Compound & Symmetry & Case & Method & Remark & Result \\
\hline
tetragonal RbKMg2As2 & P4mm & - & PBEsol & doubtful & average ε_∞ 6.989; directionally averaged long-wavelength refractive index 2.644 \\
Na3LiH4 & Pm-3m & - & PBEsol & - & average ε_∞ 3.422; directionally averaged long-wavelength refractive index 1.850; birefringence (n_e − n_o) 0.000 \\
monoclinic RbAgZnS2 & C2/c & keeping the RbNaZnS2 lattice & PBEsol & doubtful & average ε_∞ 6.053; directionally averaged long-wavelength refractive index 2.460 \\
rhombohedral SbAsN6 & R3 & - & EV93 & doubtful & average ε_∞ 9.085; directionally averaged long-wavelength refractive index 3.014 \\